crystal; symmetry; theory; result
cubic Al2Y6ON; Fm-3m; r2SCAN meta-GGA; "electrons per atom (filled shells, N 2p) 4.1; band centre from the Fermi level (filled shells, N 2p) -4.23 eV"
monoclinic MgSiAsP; Cc; r2SCAN meta-GGA; "electrons per atom (filled shells, Si 3p) 2.4; electrons per atom (filled shells, As 4s) 1.6; band centre from the valence band top (filled shells, As 4s) -10.38 eV; electrons per atom (filled shells, As 4p) 4.1; band centre from the valence band top (filled shells, As 4p) -2.19 eV; electrons per atom (filled shells, P 3p) 4.2"
Hf2AlC; R-3m; r2SCAN meta-GGA; "electrons per atom (filled shells, Hf 5d) 2.9; band centre from the Fermi level (filled shells, Hf 5d) -2.86 eV; electrons per atom (filled shells, Al 3p) 2.3; band centre from the Fermi level (filled shells, Al 3p) -2.47 eV; electrons per atom (filled shells, C 2p) 3.3; band centre from the Fermi level (filled shells, C 2p) -3.60 eV"
orthorhombic La2RaH8; Immm; r2SCAN meta-GGA; "electrons per atom (filled shells, La 5d) 1.9; band centre from the valence band top (filled shells, La 5d) -2.44 eV; electrons per atom (filled shells, La 4f) 0.2; band centre from the valence band top (filled shells, La 4f) -1.45 eV; electrons per atom (filled shells, H 1s) 1.3; band centre from the valence band top (filled shells, H 1s) -2.25 eV"
trigonal PbAg2K3F9; P-3m1; r2SCAN meta-GGA; "electrons per atom (filled shells, Pb 6p) 0.7; band centre from the Fermi level (filled shells, Pb 6p) -5.53 eV; electrons per atom (filled shells, F 2p) 5.7; band centre from the Fermi level (filled shells, F 2p) -4.25 eV"
tetragonal Bi2ErO4Cl; P4/mmm; r2SCAN meta-GGA; "electrons per atom (filled shells, O 2p) 5.0; band centre from the valence band top (filled shells, O 2p) -2.34 eV; electrons per atom (filled shells, Cl 3p) 5.6; band centre from the valence band top (filled shells, Cl 3p) -2.04 eV"
tetragonal Ni2SrSb2; I4/mmm; r2SCAN meta-GGA; "electrons per atom (filled shells, Ni 3d) 9.0; band centre from the Fermi level (filled shells, Ni 3d) -1.80 eV; electrons per atom (filled shells, Sb 5s) 1.7; band centre from the Fermi level (filled shells, Sb 5s) -10.11 eV; electrons per atom (filled shells, Sb 5p) 3.9; band centre from the Fermi level (filled shells, Sb 5p) -3.65 eV"
FePt6Ga; P4/mmm; r2SCAN meta-GGA; "electrons per atom (filled shells, Ga 4p) 2.2; band centre from the Fermi level (filled shells, Ga 4p) -5.01 eV"